Computed values

Calculations on AlTi₉Zn₂ (space group P4/mmm, #123) with DFT (r2SCAN) yield an avg. Bader vol. (Ti) of 14.4 Å³, an avg. Bader vol. (Zn) of 21.6 Å³ and an avg. Bader vol. (Al) of 22.2 Å³.
Calculations on telluropalladinite (Pd₉Te₄) with DFT (r2SCAN) yield an avg. Bader vol. (Pd) of 16.9 Å³ and an avg. Bader vol. (Te) of 21.3 Å³.
Calculations on Ag₃AuS₂ (space group I4₁32, #214) with DFT (r2SCAN) yield an avg. Bader vol. (Ag) of 17.9 Å³, an avg. Bader vol. (Au) of 21.0 Å³ and an avg. Bader vol. (S) of 21.0 Å³.
Calculations on A-site-ordered perovskite CaCu₃Mn₄O₁₂ with r2SCAN+U yield an avg. Bader vol. (Ca) of 10.3 Å³, an avg. Bader vol. (Cu) of 9.0 Å³, an avg. Bader vol. (Mn) of 6.6 Å³ and an avg. Bader vol. (O) of 10.3 Å³.
Calculations on Ba3Ag4Zn4 (space group Immm) with DFT (r2SCAN) yield an avg. Bader vol. (Ba) of 29.1 Å³, an avg. Bader vol. (Ag) of 27.8 Å³ and an avg. Bader vol. (Zn) of 23.2 Å³.
Calculations on Ge₆Ni₆Zr (space group P6/mmm, #191) with DFT (r2SCAN) yield an avg. Bader vol. (Zr) of 13.7 Å³, an avg. Bader vol. (Ni) of 11.4 Å³ and an avg. Bader vol. (Ge) of 15.1 Å³.
With r2SCAN+rVV10, we obtain for Tl3AgNp2S6 (space group C2/m) an avg. Bader vol. (Tl) of 28.9 Å³, an avg. Bader vol. (Ag) of 20.2 Å³, an avg. Bader vol. (Np) of 19.0 Å³ and an avg. Bader vol. (S) of 26.8 Å³.
With DFT (r2SCAN), we obtain for NbTi₃Zn (space group C2/m, #12) an avg. Bader vol. (Ti) of 13.7 Å³, an avg. Bader vol. (Nb) of 23.1 Å³ and an avg. Bader vol. (Zn) of 19.9 Å³.
With DFT (r2SCAN), we obtain for MnCo3Ge2 (space group P-3m1) an avg. Bader vol. (Mn) of 10.0 Å³, an avg. Bader vol. (Co) of 11.4 Å³ and an avg. Bader vol. (Ge) of 13.2 Å³.
Calculations on CoSc₂Sn₂ (space group C2/m, #12) with DFT (r2SCAN) yield an avg. Bader vol. (Sc) of 12.5 Å³, an avg. Bader vol. (Co) of 19.2 Å³ and an avg. Bader vol. (Sn) of 29.0 Å³.
With r2SCAN+U, we obtain for brownmillerite-type Ca₂GaMnO₅ (space group Ima2, #46) an avg. Bader vol. (Ca) of 11.6 Å³, an avg. Bader vol. (Mn) of 7.6 Å³, an avg. Bader vol. (Ga) of 9.2 Å³ and an avg. Bader vol. (O) of 14.0 Å³.
Calculations on Cu₄Sn₄Zr₃ (space group Immm, #71) with DFT (r2SCAN) yield an avg. Bader vol. (Zr) of 16.5 Å³, an avg. Bader vol. (Cu) of 14.9 Å³ and an avg. Bader vol. (Sn) of 23.8 Å³.
With DFT (r2SCAN), we obtain for CuGe₂Ti (space group P4/nmm, #129) an avg. Bader vol. (Ti) of 10.6 Å³, an avg. Bader vol. (Cu) of 12.6 Å³ and an avg. Bader vol. (Ge) of 18.1 Å³.
With r2SCAN+rVV10, we obtain for C₁₂H₇Cl₄NO₂S (space group P-1, #2) an avg. Bader vol. (C) of 10.1 Å³, an avg. Bader vol. (H) of 5.6 Å³, an avg. Bader vol. (O) of 17.5 Å³, an avg. Bader vol. (N) of 13.2 Å³, an avg. Bader vol. (S) of 5.6 Å³ and an avg. Bader vol. (Cl) of 30.0 Å³.
With r2SCAN+rVV10, we obtain for Au₂Br₆Cu (space group P2₁/c, #14) an avg. Bader vol. (Cu) of 12.7 Å³, an avg. Bader vol. (Au) of 22.7 Å³ and an avg. Bader vol. (Br) of 30.7 Å³.
Calculations on As₂PtSr (space group Cmcm, #63) with DFT (r2SCAN) yield an avg. Bader vol. (Sr) of 18.8 Å³, an avg. Bader vol. (Pt) of 23.0 Å³ and an avg. Bader vol. (As) of 23.3 Å³.
Calculations on Rb₂Pt(H₂O₂)(CN)₄ (space group C2/c, #15) with DFT (r2SCAN) yield an avg. Bader vol. (Rb) of 28.5 Å³, an avg. Bader vol. (Pt) of 19.1 Å³, an avg. Bader vol. (C) of 11.0 Å³, an avg. Bader vol. (O) of 16.1 Å³, an avg. Bader vol. (N) of 23.1 Å³ and an avg. Bader vol. (H) of 1.8 Å³.
Calculations on FeO₆SbSr₂ (space group I4/m, #87) with r2SCAN+U yield an avg. Bader vol. (Sr) of 15.7 Å³, an avg. Bader vol. (Fe) of 7.3 Å³, an avg. Bader vol. (Sb) of 8.6 Å³ and an avg. Bader vol. (O) of 12.9 Å³.
With r2SCAN+rVV10, we obtain for HgK₄P₂ (space group R-3m, #166) an avg. Bader vol. (K) of 25.4 Å³, an avg. Bader vol. (Hg) of 42.1 Å³ and an avg. Bader vol. (P) of 48.2 Å³.
Calculations on HfZr6Ti (space group Amm2) with DFT (r2SCAN) yield an avg. Bader vol. (Hf) of 27.2 Å³, an avg. Bader vol. (Zr) of 22.6 Å³ and an avg. Bader vol. (Ti) of 17.7 Å³.
Calculations on Zr3TiAs2P2 (space group P3m1) with DFT (r2SCAN) yield an avg. Bader vol. (Zr) of 13.9 Å³, an avg. Bader vol. (Ti) of 10.3 Å³, an avg. Bader vol. (As) of 25.7 Å³ and an avg. Bader vol. (P) of 23.0 Å³.
With DFT (r2SCAN), we obtain for AcAs₂Cs₃O₆ (space group P-3m1, #164) an avg. Bader vol. (Cs) of 35.4 Å³, an avg. Bader vol. (Ac) of 21.6 Å³, an avg. Bader vol. (As) of 23.3 Å³ and an avg. Bader vol. (O) of 16.3 Å³.
With DFT (r2SCAN), we obtain for MgSr₆Zn₂ (space group Immm, #71) an avg. Bader vol. (Sr) of 31.6 Å³, an avg. Bader vol. (Mg) of 70.7 Å³ and an avg. Bader vol. (Zn) of 52.2 Å³.
Calculations on BaFeKNa₂O₁₈Si₄Ti₃ (space group P1, #1) with r2SCAN+U yield an avg. Bader vol. (O) of 15.6 Å³.
Calculations on SrIrPdSn2 (space group P4/nmm) with DFT (r2SCAN) yield an avg. Bader vol. (Sr) of 19.1 Å³, an avg. Bader vol. (Ir) of 28.4 Å³, an avg. Bader vol. (Pd) of 23.2 Å³ and an avg. Bader vol. (Sn) of 21.9 Å³.
Calculations on Cl₃InZn (space group P1, #1) with r2SCAN+rVV10 yield an avg. Bader vol. (Zn) of 12.1 Å³, an avg. Bader vol. (In) of 31.8 Å³ and an avg. Bader vol. (Cl) of 29.3 Å³.
With DFT (r2SCAN), we obtain for B₄Fe₅Y₂ (space group Fmmm, #69) an avg. Bader vol. (Y) of 14.0 Å³, an avg. Bader vol. (Fe) of 12.1 Å³ and an avg. Bader vol. (B) of 10.6 Å³.
Calculations on AuOTi₂ (space group Cmcm, #63) with DFT (r2SCAN) yield an avg. Bader vol. (Ti) of 10.6 Å³, an avg. Bader vol. (Au) of 21.8 Å³ and an avg. Bader vol. (O) of 10.2 Å³.
Calculations on As₄O₁₁Yb₄ (space group P1, #1) with DFT (r2SCAN) yield an avg. Bader vol. (Yb) of 14.1 Å³, an avg. Bader vol. (As) of 15.3 Å³ and an avg. Bader vol. (O) of 14.0 Å³.
Calculations on LiO₄SeTl (space group P6₃, #173) with DFT (r2SCAN) yield an avg. Bader vol. (Li) of 3.1 Å³, an avg. Bader vol. (Tl) of 30.3 Å³, an avg. Bader vol. (Se) of 8.3 Å³ and an avg. Bader vol. (O) of 17.4 Å³.
With r2SCAN+rVV10, we obtain for C₂₁H₁₃CdNO₄ (space group P-1, #2) an avg. Bader vol. (N) of 13.0 Å³, an avg. Bader vol. (H) of 6.3 Å³, an avg. Bader vol. (Cd) of 15.0 Å³, an avg. Bader vol. (C) of 10.2 Å³ and an avg. Bader vol. (O) of 15.7 Å³.
Calculations on YCuO3 (space group P63cm) with DFT (r2SCAN) yield an avg. Bader vol. (Y) of 11.9 Å³, an avg. Bader vol. (Cu) of 9.8 Å³ and an avg. Bader vol. (O) of 13.1 Å³.